First-principles data

formula & system & method & remark & relative free energy of TS2 at 25 °C (Si-O bond formation, separated reactants taken as zero) [kJ mol⁻¹] \\
\hline
Si-N bond-breaking reaction in wet etching of silicon nitride by aqueous F⁻ (cluster model SiF3-NHSiH3) & 2 extra explicit H2O, [etchant] = 1 M, associative pathway & ωB97M-V/C-PCM//B3LYP-D4 & this method missed its lab check; in ωB97M-V/SMD it lies below a neighboring minimum, so is no barrier from that side & -17.9 \\